## Hg2MgSTe2 (Cm), neutral missing Hg atom (next to 2 S and 2 Te), 36-atom supercell, referenced to the pure elements
PBEsol results
defect formation enthalpy ΔH_f: 1.51 eV

## BiC2Sb3Y8 (Amm2)
r2SCAN+SOC results
remark: doubtful: it includes the strain energy of another functional's geometry
heat of formation: -0.96 eV/atom

## ordered Hg0.75Zn0.25Te (Amm2)
r²SCAN results
unit-cell edge length a: 4.558 Å
unit cell dimension b: 9.136 Å
unit-cell parameter c: 12.94 Å

## Ta2WTiC4 (I-4m2)
PBEsol results
bulk modulus K: 340 GPa

## GeSeSnTe (Cc), (010) surface plane, film thickness 8.4 Å
HISS results
calculated minimum direct energy gap: 1.145 eV

## Co4GaMn3 (I4/mmm), (100) surface plane, film thickness 6.0 Å
HSE06 results
work function φ: 4.31 eV

## In2GaAl3As6 (P31m), Ge substituting for Al, 1 in 9
LDA results
remark: doubtful
total spin magnetic moment of the cell: 0.000 μ_B
maximum local spin moment: 0.000 μ_B

## FeMn4Ni4Pt (P4/m), (110) surface plane, film thickness 9.4 Å
HSE06 results
work function φ: 3.76 eV

## AgAlMg2S4 (I-42m), (100) surface plane, film thickness 14.2 Å
HSE06 results
mean NN distance: 2.312 Å
slab thickness d between the centres of the outermost atoms: 14.41 Å
shortest nearest-neighbor distance: 2.175 Å

## NbPt3 (P21/m), Bi on the Nb site (site 2 of 2), 1-in-8 replacement
HSE06 results
substitution energy E_sub: 3.00 eV

## cubic BaSnO3 (Pm-3m), Rh substituting for Sn, 1 in 8
r²SCAN results
total spin magnetic moment of the cell: 1 μ_B
maximum local spin moment: 0.531 μ_B

## Cu2GaY2 (C2/c), (010) surface plane, film thickness 8.1 Å
PBEsol results
work function φ: 3.44 eV

## CoNiPd2 (Cmmm), Zn on the Ni site, 1-in-8 replacement
PBEsol results
substitution energy E_sub: -0.94 eV

## Se2Te (R-3m), 2D sheet, N = 2 layers
HISS results
calculated band gap: 0.87 eV

## C3N2Ti6 (C2/m)
PBEsol results
volume per atom: 10.5 Å3/atom

## AgAuSn8 (P2/c)
PBEsol results
electronic DOS in a window of about ±0.4 eV centered on the Fermi energy: 0.428 states/eV per atom